Computed values

transition-state theory on ωB97M-V//r2SCAN+rVV10 run on amorphous SiO₂ with 4.1 OH/nm², reaction C3H9OSi* + H* → C3H10OSi at a full inhibitor layer of (dimethylamino)trimethylsilane (bound by SiMe3(NMe2) + H* → SiC3H9* + C2H7N; 2.8 per nm²), 1.45 nm² cell (remark: r2SCAN+rVV10 missed its lab check on layers' densities and losses; a lower path may exist; an unconfirmed saddle; one patch of a glass that a learned potential made; the loss may only thin the layer; the slab has a lower form; with estimated vibrations) finished: log10 of the net rate per site in s⁻¹, ignoring competing reactions (150 °C) = -5.7, log10 of the net rate per site in s⁻¹, ignoring competing reactions (250 °C) = -1.7, log10 of the net rate per site in s⁻¹, ignoring competing reactions (350 °C) = 0.8, log10 of the net rate per site in s⁻¹, ignoring competing reactions (450 °C) = 2.6
transition-state theory on r2SCAN+rVV10 run on tungsten (110) surface with an ordered (2×1) oxygen adlayer in three-fold hollows at half-monolayer coverage, reaction aniline → C6H6N* + H* (by C-H scission, with the H going to the surface's O), 1.13 nm² cell, gas at 10 Pa (remark: this method missed its lab check on sticking probabilities; the product can fall back, so it assumes a further step that takes 1 s; with estimated vibrations) finished: log10 of the net rate per site in s⁻¹, ignoring competing reactions (150 °C) = -11.3, log10 of the net rate per site in s⁻¹, ignoring competing reactions (250 °C) = -11.1, log10 of the net rate per site in s⁻¹, ignoring competing reactions (350 °C) = -11.6, log10 of the net rate per site in s⁻¹, ignoring competing reactions (450 °C) = -12.0